step in which adsorbed Al(CH3)3I and adsorbed TaI4 react to give adsorbed Al(CH3)2I and adsorbed Ta(CH3)I4 on Al-terminated Al3Ta(110)
functional: r2SCAN+rVV10//rev-vdW-DF2
remark: the same calculation in rev-vdW-DF2 missed its lab check; only an estimate, as no saddle converged; further bonds break past the saddle
activation barrier from the separately adsorbed reactants: 1.25 eV

free-standing ZrO2 slab (parent phase: tetragonal P42/nmc, orientation: (110), cation layers: 4), indexed on a 3.6 × 3.6 × 5.2 Å cell, with 2 × (O replaced by 2 F) on each face per 26 Å² cell
functional: r2SCAN+rVV10
remark: not checked against measurements; the film left that phase as it relaxed, and what it became depends on the search
mean bond length in cation layer 1 (counted from the surface, mean of both faces): 2.092 Å
mean bond length in cation layer 2 (counted from the surface, mean of both faces): 2.126 Å

gas-phase reaction BH3 + HF → BH2F + H2
functional: transition-state theory on ωB97M(2)//PBE0-D3(BJ)
remark: not checked against measurements; the barrier from the reactants' complex may be much higher
log10 of the rate per molecule in s⁻¹ under 100 Pa of the co-reactant (200 °C): -0.9
log10 of the rate per molecule in s⁻¹ under 100 Pa of the co-reactant (300 °C): -0.1
log10 of the rate per molecule in s⁻¹ under 100 Pa of the co-reactant (400 °C): 0.4

an adlayer of atomic Ir on Ir(211), 1.09 nm² cell
functional: rev-vdW-DF2
remark: lies above a mixture of thinner and denser layers in rev-vdW-DF2
work function (3.7 per nm²): 5.44 eV
mean Bader charge per adsorbate (3.7 per nm²): -0.08 e
work function (9.1 per nm²): 5.44 eV
mean Bader charge per adsorbate (9.1 per nm²): -0.05 e
work function (12.8 per nm²): 5.46 eV
mean Bader charge per adsorbate (12.8 per nm²): -0.04 e

a-InGaZnO (In:Ga:Zn = 2:1:2), O atom (bonded to 2 In and 1 Ga; to 3 In and 1 Ga without the defect; 3.75 Å from the defect) at interstitial H (charge +1; as a hydroxyl; nearest metals Ga at 2.3 Å, Zn at 2.4 Å, Ga at 2.5 Å, Ga at 2.9 Å and In at 3.3 Å)
functional: HSE06 on r2SCAN geometries
remark: such values missed their lab check; a learned potential made the glass; includes a lasting rearrangement of the glass
quadrupole coupling C_Q of ¹⁷O: 3.32 MHz

alpha-bismuth telluride, chlorine interstitial (Cl_i)
functional: r2SCAN+rVV10 with HSE06 band edges
remark: a lower state may be missing; this method missed its lab check
highest stable charge: 1 e
lowest stable charge: -1 e

amorphous In-Ga mixed oxide with a molar In-to-Ga ratio of 1:1, O atom (bonded to 1 In and 2 Ga; 3.65 Å from the defect) at interstitial H (charge +1; as a hydroxyl; nearest metals In at 2.6 Å, In at 2.7 Å, Ga at 2.8 Å, In at 2.8 Å and Ga at 2.9 Å)
functional: r²SCAN
remark: not checked against measurements; a learned potential made the glass; without the cell's charged background, about 0.2 eV higher per unit of positive charge; with the core hole its sign may differ
initial-state O 1s binding-energy shift (relative to its element's mean in the defect-free film): 0.55 eV
initial-state O 1s binding-energy shift (relative to the same atom without the defect): 0.27 eV

In-substituted Al0.83Sc0.17N in the layered hexagonal phase, kept flat, with In at 8.33% cation-site occupancy, stress-free, one quasi-random Al36Sc8In4N48 cell
functional: HSE06 on r2SCAN+rVV10 geometries
remark: not checked against measurements
energy relative to the wurtzite phase: 183.0 meV per formula unit

yttrium-doped wurtzite Al0.75Sc0.25N (4.17% of cation sites), stress-free, one quasi-random Al34Sc12Y2N48 cell, single domain
functional: DFT-LDA
remark: not checked against measurements
elastic constant C11: 310 GPa
elastic constant C12: 154 GPa
elastic constant C13: 135 GPa
elastic constant C33: 222 GPa
elastic constant C44: 98 GPa

beta-Si3N4 (P63/m), C on Si's site next to O on N's site, charge -2, spin 1/2, on the N site with 3 Si at a mean 1.74 Å, about C1 symmetry, nucleus: Si with 4 N at 1.71 to 1.74 Å, 2.51 Å from the atom with the most spin
functional: PBEsol on HSE06 geometries
net spin on the atom (in its Voronoi cell): 0.025 electrons

AlSc (Pm-3m, #221), 0.2 at.% excess Sc
functional: PBEsol + transition-state theory with r2SCAN vibrations
remark: the same calculation in r2SCAN missed its lab check on diffusion in compounds; a lower path may exist
Arrhenius activation energy at 300 °C of the net-transport (not tracer) diffusivity of whole formula units: 2.72 eV
log10 of the net-transport (not tracer) diffusivity of whole formula units in cm²/s at 100 °C: -36.8
log10 of the net-transport (not tracer) diffusivity of whole formula units in cm²/s at 300 °C: -24.3
log10 of the net-transport (not tracer) diffusivity of whole formula units in cm²/s at 400 °C: -20.8

isolated Ga⁰–Xe⁰ atom pair, lowest electronic state found, the interaction energy over the bare nuclei's repulsion
functional: scalar-relativistic r2SCAN
remark: not checked against measurements
screening function (0.3 Å apart): 0.124
screening function (0.35 Å apart): 0.0977
screening function (0.4 Å apart): 0.0785
screening function (0.45 Å apart): 0.0622
screening function (0.5 Å apart): 0.0497
screening function (0.6 Å apart): 0.0334

atomic Si(ads) on the Si/Zr-terminated (111) plane of CrB-type ZrSi, ideal cut, lowest-energy termination
functional: RPBE + transition-state theory with r2SCAN vibrations
remark: the same calculation in r2SCAN missed its lab check on pure metals' adatoms; the path runs obliquely to this direction
log10 of the defect's own diffusion coefficient in cm²/s at 300 °C (along [1-10]): -9.7
log10 of the surface mass-transport diffusivity δD in cm³/s at 100 °C (along [1-10], stoichiometric crystal): -26.2
log10 of the surface mass-transport diffusivity δD in cm³/s at 300 °C (along [1-10], stoichiometric crystal): -20.8
log10 of the surface mass-transport diffusivity δD in cm³/s at 400 °C (along [1-10], stoichiometric crystal): -19.3

a-Al2O3/a-SiO2 stack, O atom (bonded to 3 Al at 1.76 to 1.92 Å; 2.5 Å from the defect's centre; 3.7 Å into the amorphous Al2O3 from the interface) at interstitial H (charge -1; 5.4 Å into the amorphous Al2O3 from the interface) in a stack
functional: r2SCAN ΔSCF on HSE06 geometries
remark: atoms' shifts narrowly missed their lab check; one small model of the interface; includes a wider rearrangement of the stack; atoms move off their sites
core-level O 1s binding-energy shift (relative to the mean line inside the amorphous Al2O3 without the defect): -0.85 eV

Cu2O(100) model of the Cu native oxide, with 5.6 bridging OH sites per nm², reaction O-H* + Mo(NMe2)4 → O-Mo(NMe2)3* + HNMe2 (Mo(NMe2)4 = tetrakis(dimethylamido)molybdenum), 1.43 nm² cell, gas at 10 Pa
functional: transition-state theory on r2SCAN+rVV10
remark: this method missed its lab check on sticking probabilities
Arrhenius activation energy of the reaction from the adsorbed state (250 °C): 0.34 eV
log10 of the prefactor of the reaction from the adsorbed state in s⁻¹ (250 °C): 10.7
log10 of the rate constant of the reaction from the adsorbed state in s⁻¹ (250 °C): 7.5
log10 of the reverse rate constant in s⁻¹ (250 °C): 3.7
log10 of the reaction probability per collision (250 °C): -0.8

a-InGaZnO (In:Ga:Zn = 1:3:6), O atom (bonded to 1 In, 1 Ga and 2 Zn at 1.89 to 2.48 Å), defect-free, quenched sample 4
functional: HSE06 on r2SCAN geometries
remark: such values missed their lab check; a learned potential made the glass; the sign means little, as η is near 1
quadrupole coupling C_Q of ¹⁷O: -4.40 MHz

gaseous AsBr2, name: arsenic dibromide
functional: binary-encounter-Bethe (BEB) theory on Hartree-Fock orbitals with an ωB97M-V threshold
remark: not checked against measurements
peak total electron-impact ionization cross section: 11.7 Å²
electron energy at the peak of the ionization cross section: 60 eV

reaction H2O2 + GaCl2(NH2)(H2O) → GaCl2(ONH2)(H2O) + H2O in aqueous solution, undissociated molecules at 1 mol/L in pure water, no explicit solvent
functional: ωB97M-V/C-PCM//B3LYP-D4
remark: checked against only a few measurements
Gibbs energy of reaction at 25 °C: -82.0 kJ/mol

tetragonal polymorph of Hf0.5Zr0.5O2 (P42/nmc) with 6.25% of its cation sites taken by Lu and 6.25% by Ta, stress-free, one quasi-random Hf14Zr14Lu2Ta2O64 cell
functional: r2SCAN+rVV10
remark: this method missed its lab check
energy relative to the polar Pca21 phase: 45.1 meV per formula unit

cobalt-doped tetragonal ZrO2 (space group P42/nmc) with Co on 9.38% of its cation sites and compensating vacancies on 4.69% of its O sites, stress-free, one quasi-random Zr29Co3O61 cell
functional: r2SCAN+rVV10
effective coordination number of Co: 5.3
mean bond length of Co: 2.110 Å
effective coordination number of Zr: 6.7
mean bond length of Zr: 2.150 Å
effective coordination number of O: 3.5
mean bond length of O: 2.149 Å

tetragonal polymorph of Hf0.5Zr0.5O2 (P42/nmc) with 3.12% of its cation sites taken by Sc and 3.12% by Ta, stress-free, one quasi-random Hf15Zr15ScTaO64 cell
functional: r²SCAN
remark: the same calculation in r2SCAN+rVV10 missed its lab check
energy relative to the polar Pca21 phase: 55.9 meV per formula unit

gas-phase DEA channel Ru(allyl) + e⁻ → allyl⁻ + Ru
functional: r2SCAN-D4//ωB97X-D3(BJ)
remark: not checked against measurements; an atom's spin-orbit lowering may be too small
thermochemical threshold energy at 0 K: 2.32 eV

F adlayer on the mixed Co/Si-terminated CoSi2(110) surface, 1.21 nm² cell
functional: rev-vdW-DF2
remark: not checked against measurements
mean formation energy per adsorbate (0.8 per nm², against F2(g)): -3.89 eV
mean formation energy per adsorbate (2.5 per nm², against F2(g)): -3.92 eV

structural model 2 of the SiO2 film on Si3N4, model's 44 Si atoms bonded to four N in the amorphous Si3N4 in a stack
functional: PBEsol on HSE06 geometries
remark: atoms' shifts narrowly missed their lab check; one small model of the interface; the frozen core made Si's shifts 12% too large in test molecules
mean initial-state Si 2p binding-energy shift (relative to the mean line inside the amorphous Si3N4): -0.02 eV
lowest initial-state Si 2p binding-energy shift (relative to the mean line inside the amorphous Si3N4): -0.62 eV
highest initial-state Si 2p binding-energy shift (relative to the mean line inside the amorphous Si3N4): 0.51 eV

reaction [Zn(H2O)6]²⁺ + NO3⁻ ⇌ [Zn(NO3)(H2O)5]⁺ + H2O in aqueous solution, ligand, in any protonation state: nitrate
functional: PBE0-D3(BJ)/SMD//B3LYP-D4 with no outer waters
remark: the same calculation in ωB97M-V/SMD missed its lab check; the method's mean absolute error on like measurements is 8.8 log units
log10 of the binding constant at 25 °C: 0.3

Ta adatom on a free-standing 1T-SnS2 monolayer with a nearest-neighbour S divacancy across the layer, one vacancy in the top and one in the bottom face
functional: rev-vdW-DF2 on r2SCAN+rVV10 geometries
remark: the same calculation in r2SCAN+rVV10 missed its lab check; a lower state that displaces an atom of the sheet isn't counted
binding energy (at its deepest site, against the free atom, positive if bound): 7.73 eV
energy relative to an adatom on the pristine sheet (at its deepest site): -0.31 eV

gas-phase reaction Al(CH3CH(CH3)O)(CH3)2 + B(OH)(OSiH3)2 → Al(OB(OSiH3)2)(CH3CH(CH3)O)(CH3) + CH4, second reactant: a molecular model of boron's hydroxyl; surface modeled: silica
functional: ωB97M-V//ωB97X-D3(BJ)
remark: not checked against measurements; the new group bends back onto the metal, which a surface may not allow
reaction enthalpy at 298 K: -171.1 kJ/mol
Gibbs energy of reaction at 100 °C and 1 bar: -143.0 kJ/mol
Gibbs energy of reaction at 200 °C and 1 bar: -135.1 kJ/mol
Gibbs energy of reaction at 300 °C and 1 bar: -127.0 kJ/mol
Gibbs energy of reaction at 400 °C and 1 bar: -118.9 kJ/mol

intermediate in the aqueous oxidation of the Si-Ge bond of Si(GeH3)(OH)2-GeH3 (a cluster model of SiGe) by H2O2 with HCl, 3 further explicit waters, etchant at 1 mol/L, its parts already together, multistep oxidation; at this point: adduct
functional: B3LYP-D4/C-PCM
Si-Ge distance (bond to the leaving group): 2.408 Å

the gas-phase dissociative ionization e⁻ + F3NO → NF3 + O⁺ + 2 e⁻
functional: r2SCAN-D4//ωB97X-D3(BJ)
remark: not checked against measurements
thermochemical threshold energy at 0 K: 17.03 eV

isolated Si⁰–Sc⁰ atom pair, lowest electronic state found, the interaction energy over the bare nuclei's repulsion
functional: scalar-relativistic r2SCAN
remark: not checked against measurements
screening function (1 Å apart): 0.0177
screening function (1.1 Å apart): 0.0122
screening function (1.2 Å apart): 0.00836
screening function (1.3 Å apart): 0.00569
screening function (1.4 Å apart): 0.00383
screening function (1.5 Å apart): 0.00251

amorphous In-Zn mixed oxide with a molar In-to-Zn ratio of 1:3, Zn atom (neighbours O at 1.89, 1.99 and 2.00 Å; H at 1.71 Å; nearest metal Zn at 2.72 Å; 1.71 Å from the defect) at an O vacancy holding one H (charge -1; as H on metal; the missing O was bonded to 1 In and 3 Zn; nearest metals Zn at 2.0 Å, Zn at 2.1 Å, Zn at 2.4 Å, In at 2.5 Å and Zn at 3.1 Å)
functional: LAK ΔSCF on r2SCAN geometries
remark: not checked against measurements; a learned potential made the glass; it may ionize in a larger cell; metals trap two of the electrons, and in HSE06 such forms are almost never as stable as charge +1; includes a lasting rearrangement of the glass; without the cell's charged background, about 0.2 eV higher per unit of positive charge
core-level Zn 2p binding-energy shift (relative to its element's mean in the defect-free film): 0.05 eV

Zn(C2H5)Cl(a) → ZnCl(a) + C2H5(a) on the ruthenium (0001) surface
functional: rev-vdW-DF2
remark: this method missed its lab check; only an estimate, as no saddle converged; a reactant or product has no intact minimum
energy of the transition state relative to the gas-phase reactant: -0.25 eV